Calculated properties

[r²SCAN + T-matrix and Boltzmann transport] 4H-SiC, Zn_Si, 4H polytype, hexagonal (h) Si site, charge -2, no free-carrier scattering, 1e20 defects/cm³, averaged over directions (remark: this method missed its lab check on dopants that give free carriers): lattice thermal conductivity at 300 K (with only the defect's mass change) = 248 W/(m K)
[HSE06 (partly with r²SCAN force constants) + T-matrix and Boltzmann transport] ZnInGaO4 [R3m], Sb on In's site, ordered model, charge +2, no free-carrier scattering, 1e20 defects/cm³, averaged over directions (remark: the same calculation in r2SCAN missed its lab check on dopants that give free carriers; the real, disordered material conducts heat much less well): lattice thermal conductivity at 300 K (with only the defect's mass change) = 25.4 W/(m K)
[PBEsol (partly with r²SCAN force constants) + T-matrix and Boltzmann transport] alpha-Al2O3 [R-3c], K on Al's site, charge -2, K relaxed off the site, no free-carrier scattering, 1e20 defects/cm³, averaged over directions (remark: the same calculation in r2SCAN missed its lab check on dopants that give free carriers; the defect's scattering is probably a little low): lattice thermal conductivity at 300 K (free paths limited by boundaries to 20 nm) = 10.1 W/(m K), lattice thermal conductivity at 300 K (free paths limited by boundaries to 100 nm) = 15.7 W/(m K), lattice thermal conductivity at 300 K (free paths limited by boundaries to 1000 nm) = 22.9 W/(m K)
[HSE06 (partly with r²SCAN force constants) + T-matrix and Boltzmann transport] AlN, Ru_Al, charge +1, no free-carrier scattering, 1e20 defects/cm³, averaged over directions (remark: the same calculation in r2SCAN missed its lab check on dopants that give free carriers; from a small supercell, whose images affect the defect strongly): lattice thermal conductivity at 300 K (with only the defect's mass change) = 152 W/(m K)
[r²SCAN + T-matrix and Boltzmann transport] C [Fd-3m], Cd on C's site, charge -2, no free-carrier scattering (remark: this method missed its lab check on dopants that give free carriers; rough, as it's largely extrapolated to long waves): lattice thermal conductivity at 300 K (1e21 defects/cm³) = 111 W/(m K)
[PBEsol (partly with r²SCAN force constants) + T-matrix and Boltzmann transport] MgO, Au_Mg, charge +1, 2 unpaired electrons, no free-carrier scattering, 1e20 defects/cm³ (remark: the same calculation in r2SCAN missed its lab check on dopants that give free carriers; the defect's scattering is probably a little low; leaves out scattering by the defect's spin or reorientation): lattice thermal conductivity at 300 K (with only the defect's force-constant change) = 48.2 W/(m K)
[PBEsol (partly with r²SCAN force constants) + T-matrix and Boltzmann transport] alpha-Ga₂O₃, O vacancy, neutral, 1e20 defects/cm³, averaged over directions (remark: the same calculation in r2SCAN missed its lab check; may not be converged in the phonon mesh; the change in the bonds probably reaches beyond the atoms calculated; a lower structure may have been missed; this charge state may not be the stable one): lattice thermal conductivity at 300 K (free paths limited by boundaries to 20 nm) = 5.31 W/(m K), lattice thermal conductivity at 300 K (free paths limited by boundaries to 100 nm) = 7.95 W/(m K), lattice thermal conductivity at 300 K (free paths limited by boundaries to 1000 nm) = 11.4 W/(m K)
[PBEsol (partly with r²SCAN force constants) + T-matrix and Boltzmann transport] beta-Si₃N₄, Sb_Si, charge +1, no free-carrier scattering, averaged over directions (remark: the same calculation in r2SCAN missed its lab check on dopants that give free carriers; the defect's scattering is probably a little low; may not be converged in the phonon mesh; rough, as it's largely extrapolated to long waves; this method makes the pure crystal's conductivity far too high): lattice thermal conductivity at 300 K (1e21 defects/cm³) = 20.3 W/(m K)
[PBEsol (partly with r²SCAN force constants) + T-matrix and Boltzmann transport] zinc-blende GaAs [F-43m], Au on Ga's site, charge -2, no free-carrier scattering, 1e20 defects/cm³ (remark: the same calculation in r2SCAN missed its lab check on dopants that give free carriers; from a small supercell, whose images affect the defect strongly): lattice thermal conductivity at 300 K (with only the defect's mass change) = 22.1 W/(m K)
[HSE06 (partly with r²SCAN force constants) + T-matrix and Boltzmann transport] AlAs, C_As, charge -1, no free-carrier scattering, 1e20 defects/cm³ (remark: the same calculation in r2SCAN missed its lab check on dopants that give free carriers; the defect's scattering is probably a little low): lattice thermal conductivity at 300 K (with only the defect's force-constant change) = 57.9 W/(m K)
[HSE06 (partly with r²SCAN force constants) + T-matrix and Boltzmann transport] GaP, Hf_Ga, charge +1, no free-carrier scattering, 1e20 defects/cm³ (remark: the same calculation in r2SCAN missed its lab check on dopants that give free carriers; the defect's scattering is probably a little low; from a small supercell, whose images affect the defect strongly): lattice thermal conductivity at 300 K (with only the defect's force-constant change) = 48.2 W/(m K)
[PBEsol (partly with r²SCAN force constants) + T-matrix and Boltzmann transport] zinc-blende GeSi, Wᵢ, ordered model, neutral, 1e20 defects/cm³ (remark: the same calculation in r2SCAN missed its lab check; from a small supercell, whose images affect the defect strongly; the real, disordered material conducts heat much less well; the force constants are rough): lattice thermal conductivity at 300 K (with only the defect's force-constant change, as if it had no mass) = 49.3 W/(m K)
[HSE06 (partly with r²SCAN force constants) + T-matrix and Boltzmann transport] Ge, Ca_Ge, charge -2, Ca relaxed off the site, like an interstitial beside a vacancy, no free-carrier scattering (remark: the same calculation in r2SCAN missed its lab check on dopants that give free carriers; from a small supercell, whose images affect the defect strongly): lattice thermal conductivity at 300 K (1e17 defects/cm³) = 66.2 W/(m K), lattice thermal conductivity at 300 K (1e18 defects/cm³) = 64.0 W/(m K), lattice thermal conductivity at 300 K (1e19 defects/cm³) = 51.8 W/(m K), lattice thermal conductivity at 300 K (1e20 defects/cm³) = 26.1 W/(m K)
[r²SCAN + T-matrix and Boltzmann transport] rutile GeO₂ [P4₂/mnm, tetragonal], Y_Ge, charge -1, no free-carrier scattering, 1e20 defects/cm³, averaged over directions (remark: this method missed its lab check on dopants that give free carriers; the defect's scattering is probably a little low; rough, as an atom is too loosely held to be harmonic): lattice thermal conductivity at 300 K (free paths limited by boundaries to 20 nm) = 12.7 W/(m K), lattice thermal conductivity at 300 K (free paths limited by boundaries to 100 nm) = 21.6 W/(m K), lattice thermal conductivity at 300 K (free paths limited by boundaries to 1000 nm) = 32.4 W/(m K)
[PBEsol (partly with r²SCAN force constants) + T-matrix and Boltzmann transport] zinc-blende AlP, O_P, charge -1, O relaxed off the site, no free-carrier scattering, 1e20 defects/cm³ (remark: the same calculation in r2SCAN missed its lab check on dopants that give free carriers; the defect's scattering is probably a little low): lattice thermal conductivity at 300 K (free paths limited by boundaries to 20 nm) = 8.54 W/(m K), lattice thermal conductivity at 300 K (free paths limited by boundaries to 100 nm) = 15.8 W/(m K), lattice thermal conductivity at 300 K (free paths limited by boundaries to 1000 nm) = 27.1 W/(m K)
[PBEsol (partly with r²SCAN force constants) + T-matrix and Boltzmann transport] bixbyite In2O3 [Ia-3], Zn on In's site, C2-symmetric In site, charge -1, no free-carrier scattering, 1e20 defects/cm³ (remark: the same calculation in r2SCAN missed its lab check on dopants that give free carriers; the defect's scattering is probably a little low): lattice thermal conductivity at 300 K (free paths limited by boundaries to 20 nm) = 3.52 W/(m K), lattice thermal conductivity at 300 K (free paths limited by boundaries to 100 nm) = 5.88 W/(m K), lattice thermal conductivity at 300 K (free paths limited by boundaries to 1000 nm) = 9.86 W/(m K)